With DFT-r2SCAN, we obtain for LaSr₂SbO₆ [No. 225] a Sb–O nearest-neighbor distance of 1.97 Å, a La–O nearest-neighbor distance of 2.31 Å and a Sr–O nearest-neighbor distance of 3.03 Å.
With r²SCAN+U, we obtain for CrFeMg₃₀O₃₂ [No. 47] a net spin moment of 0.00 μB per atom.
With DFT-r2SCAN, we obtain for SnGaPd₄La₂ [No. 164] a spectral extent of optical hyperbolicity of 0.00 eV and a mean interband ε″ (800–2500 nm) of 25.
With DFT-r2SCAN, we obtain for Ca5MgZn [P4/mmm] a Ca–Zn nearest-neighbor distance of 3.14 Å and a Ca–Mg nearest-neighbor distance of 3.67 Å.
Calculations on RhFeV₄ [No. 123] with DFT-r2SCAN yield a worst-axis ρ_0λ of 22.9 ×10⁻¹⁶ Ω m² and a transport spin polarisation of 7 %.
Calculations on InKCs₂Cl₅ [No. 36] with r²SCAN+rVV10 yield an In NQCC (absolute value) of 69.8 MHz and a position of the highest-frequency peak in the indium NQR spectrum of 11.3 MHz.
With DFT-r2SCAN, we obtain for Ir₉Y₂B₆ [No. 191] an absorption cross section per unit volume of a small sphere in water from 400 to 700 nm of 12 μm²/μm³ and an absorption cross section per unit volume of a small sphere in water from 700 to 1350 nm of 6.4 μm²/μm³.
Calculations on RhPuH₄ [No. 63] with DFT-r2SCAN yield a magnetisation μ_0M of 1.10 T and a spin polarization at the Fermi level of 5 %.
Calculations on Sc₂PTe [No. 160] with DFT-r2SCAN yield a calculated band-gap energy (incl. SOC) of 0.00 eV.
Calculations on Ti3RhIr2 [P4/mmm] with DFT-r2SCAN yield an unscreened Drude plasma energy of 5.00 eV, a minimum Drude plasma frequency over polarization directions of 4.84 eV, a position of the lowest plasmon resonance of 12.12 eV, an opaque-surface solar absorptance α_sol of 42 %, a T_lum (film thickness 10 nm) of 16 % and a spectral extent of optical hyperbolicity of 0.00 eV.
With DFT-r2SCAN, we obtain for Ni₅Th [No. 191] a reflectivity (450 nm) of 57 %, a reflectivity (550 nm) of 64 %, a reflectivity (633 nm) of 65 % and a reflectivity (650 nm) of 66 %.
Calculations on Zn₂Rh₃Ge [No. 164] with DFT-r2SCAN yield a mean interband ε″ (800–2500 nm) of 23.
With DFT-r2SCAN, we obtain for HfPdZn [Cmcm] a heat of formation of -0.58 eV atom⁻¹.
Calculations on Ge2P2S6 [P21/c] with DFT-r2SCAN yield a calculated lowest direct bandgap of 2.27 eV.
Calculations on Al₂GaAu₈ [No. 12] with DFT-r2SCAN yield a plasma frequency of 5.61 eV, a root-mean-square Fermi velocity of 9.99 ×10⁵ m/s, a product of resistivity and mean free path of 16.3 ×10⁻¹⁶ Ω m², a minimum plasma energy ħω_p of 4.96 eV, a maximum plasma frequency of 5.96 eV and a ρλ along the most favorable axis of 14.5 ×10⁻¹⁶ Ω m².
With DFT-r2SCAN, we obtain for Al₃Zn₄MgCa₂ [No. 115] a compression modulus of 58 GPa.
Calculations on Ir₂BaO₆ [No. 146] with DFT-r2SCAN yield an electron occupation of the 5p subshell per barium atom of 5.9, a DOS-weighted average of E − E_F over occupied Ba 5p states of -12.11 eV, an electron occupation of the 5d subshell per iridium atom of 6.4, a DOS-weighted average of E − E_F over occupied Ir 5d states of -4.36 eV, an electron occupation of the 2p subshell per oxygen atom of 4.9 and a DOS-weighted average of E − E_F over occupied O 2p states of -4.20 eV.
Calculations on ZnTa₃C₂ [No. 194] with DFT-r2SCAN yield an ε_2^inter(3 eV) of 16 and an ε_2^inter(5 eV) of 7.4.
Calculations on C₇H₄N₂O₂Se [No. 4] with DFT-HSE06 yield a calculated energy gap of 2.69 eV.
Calculations on Zr₄ScN₅ [No. 87] with DFT-r2SCAN yield an electron occupation of the 3d subshell per scandium atom of 1.5, a DOS-weighted average of E − E_F over occupied Sc 3d states of -4.21 eV, an electron occupation of the 4d subshell per zirconium atom of 2.4, a DOS-weighted average of E − E_F over occupied Zr 4d states of -4.31 eV, an electron occupation of the 2p subshell per nitrogen atom of 4.2 and a DOS-weighted average of E − E_F over occupied N 2p states of -5.12 eV.
Calculations on GaZrMg₁₄ [No. 38] with DFT-r2SCAN yield a spectral extent of optical hyperbolicity of 0.00 eV and a mean interband ε″ (800–2500 nm) of 72.
With DFT-HSE06, we obtain for SrPdAu4 [F-43m] a calculated energy gap of 0.00 eV.
Calculations on Ir₃VZr₂ [No. 194] with DFT-r2SCAN yield a heat of formation of -0.86 eV atom⁻¹.
With DFT-r2SCAN, we obtain for Sn₂Ca [No. 166] a Sn–Sn nearest-neighbor distance of 2.91 Å and a Ca–Sn nearest-neighbor distance of 3.30 Å.